Computed values

Calculations on MgCN2 (space group R-3m) with DFT (r2SCAN) yield a cell volume per atom of 10.8 Å^3/atom.